First-principles data

compound, method, remark, "adsorption energy of the adatom attached to the step from the lower terrace, free-atom reference (negative = bound) [eV]"
adsorbed In monomer at a type-B step (triangular microfacet) on Al(111), r²SCAN+rVV10, this method missed its lab check on metal adatoms, -2.838